Compound & Symmetry & Method & Remark & Formation energy [eV/atom] \\
\hline
CdHg3S4 & P-43m & rSCAN & - & -0.35 \\
CsK2Na2H5 & C2/m & SevenNet-l3i5 (machine-learned potential) & - & -0.15 \\
La3Al & Pm-3m & PET-OMAD-S (machine-learned potential) & - & -0.25 \\
CsCdSb & P6_3/mmc & MACE-MPA-0+D3(BJ) (machine-learned potential) & - & -0.35 \\
Ca2SnTe3 & P-3m1 & r²SCAN & - & -1.34 \\
CaAu3B & P4mm & HSE06 & - & -0.28 \\
pyrochlore lutetium stannate & - & r²SCAN & - & -2.80 \\
BaTl2As2 & R-3m & PBEsol & - & -0.41 \\
Pd6In3Ti2Ga & Cmmm & r²SCAN+SOC & - & -0.61 \\
Ta2NbAu6 & R-3m & PET-MAD-S 1.6 (machine-learned potential) & - & -0.10 \\
YNaSTe & Cmmm & r²SCAN & - & -1.79 \\
Ti4Pt4Sn3Si & P-43m & TM & - & -0.82 \\
Sc2AgAl & Cmcm & PET-OMat-S (machine-learned potential) & - & -0.37 \\
Hf2AlO & P6_3/mmc & PBEsol & - & -1.37 \\
VTaNbC3 & P4mm & r²SCAN & - & -0.63 \\
In2GaAlP4 & R3m & PBEsol+D3 & - & -0.31 \\
HgInAsSe & R3m & PBEsol & - & -0.22 \\
Mg3CdO2S2 & C2 & PBEsol & - & -1.69 \\
MoSe3 (molybdenum triselenide) & Im-3 & PBEsol & - & -0.32 \\
NiPt4Al5 & P4/mmm & LAK & doubtful: it includes the strain energy of another functional's geometry & -0.87 \\
Hf2LiIn & P4/mmm & WC & - & 0.08 \\
AgCuSn & I4mm & r²SCAN & - & 0.16 \\
CrCo2Zn & Fm-3m & r²SCAN & - & 0.18 \\
Hf3MoSi2 & Cmmm & mBEEF & doubtful: it includes the strain energy of another functional's geometry & -0.44 \\
Mg2Hg3Te5 & I-4m2 & SCAN & doubtful: it includes the strain energy of another functional's geometry & -0.48 \\
half-Heusler HfIrSb & - & PBEsol & - & -0.91 \\
Mg3Ga & I4/mmm & LDA & - & -0.09 \\
Bi2ScAlO6 & R3 & SCAN & doubtful: it includes the strain energy of another functional's geometry & -2.40 \\
Cs2TeI4 & I4/mmm & SCAN+rVV10 & - & -1.28 \\
Li2RaGeSe4 & I-42m & r²SCAN & - & -1.31 \\
CsRbGeCl4 & I4mm & PET-MAD-S 1.6 (machine-learned potential) & - & -1.71 \\
Cs2SeSO5 & P1 & TM & - & -1.47 \\